We ran PET-MAD-S 1.6 (machine-learned potential) on BaLiN (P4_2/mmc) and found that its softest optical mode frequency at q = 0 (negative if unstable) is 84.75 1/cm. When CsH2P (Imm2) is calculated with SOGGA, the softest optical mode frequency at q = 0 (negative if unstable) is 78.30 1/cm. We ran DFT-PBEsol on AlBa3Pd3Si2Zn3 (Cm) and found that its softest optical mode frequency at q = 0 (negative if unstable) is 49.02 1/cm. When LaCuSi (P63/mmc) (-4.5% uniaxial strain along [11-20]) is calculated with DFT-PBEsol, the softest optical mode frequency at q = 0 (negative if unstable) is 74.80 1/cm. We ran MACE-MPA-0 (machine-learned potential) on CIn2Sc2 (R-3m) and found that its softest optical mode frequency at q = 0 (negative if unstable) is 29.56 1/cm. We ran hybrid DFT (HSE06) on Al2FeIr2NiTi2 (P-4m2) and found that its softest optical mode frequency at q = 0 (negative if unstable) is 129.0 1/cm. When HfZrS4 (P2/m) (-3% uniaxial strain along [010], other dimensions held) is calculated with rVV10, the softest optical mode frequency at q = 0 (negative if unstable) is 21.99 1/cm. We ran MACE-MPA-0 (machine-learned potential) on IrMo (P4/mmm) and found that its softest optical mode frequency at q = 0 (negative if unstable) is 119.3 1/cm. We ran DFT (r2SCAN) on Ag2CdSSiTe3 (Cm) and found that its softest optical mode frequency at q = 0 (negative if unstable) is 30.54 1/cm. We ran MACE-MPA-0 (machine-learned potential) on Ca2O6ScTa (I4/m) and found that its softest optical mode frequency at q = 0 (negative if unstable) is -152.8 1/cm. When IrW3 (Pm-3n) is calculated with BEEF-vdW, the softest optical mode frequency at q = 0 (negative if unstable) is 84.72 1/cm. We ran MACE-MPA-0 (machine-learned potential) on WPt2 (I4/mmm) and found that its softest optical mode frequency at q = 0 (negative if unstable) is 75.65 1/cm.